Calculated properties

## rhombohedral MgRuP₂ (R3m, no. 160)
r2SCAN+rVV10 results
density of states within about 0.2 eV of the Fermi energy: 0.842 states/eV per atom
average vF: 3.440 10⁵ m/s

## Hf3VCN3 (Amm2)
PBEsol results
density of states within about 0.2 eV of the Fermi energy: 0.387 states/eV per atom
degree of spin polarisation around EF: 9.97 %
maximum site-projected spin moment: 0.686 μB

## A15 V₃Ir
PBE results
density of states within about 0.2 eV of the Fermi energy: 0.661 states/eV per atom

## trigonal HfTaNb₂N₄ (P3m1, no. 156)
r²SCAN results
density of states within about 0.2 eV of the Fermi energy: 0.249 states/eV per atom

## rhombohedral PbSnPBi (R3m, no. 160), 3 GPa
PBE results
density of states within about 0.2 eV of the Fermi energy: 0.352 states/eV per atom

## cubic Ta₃Mg (Pm3̄n, no. 223)
vdW-DF-C09 results
density of states within about 0.2 eV of the Fermi energy: 1.338 states/eV per atom

## tetragonal SiPb (I4̄m2, no. 119)
PBE results
density of states within about 0.2 eV of the Fermi energy: 0.494 states/eV per atom

## Ru, 7.5 GPa
MS2 results
density of states within about 0.2 eV of the Fermi energy: 0.757 states/eV per atom
average vF: 6.789 10⁵ m/s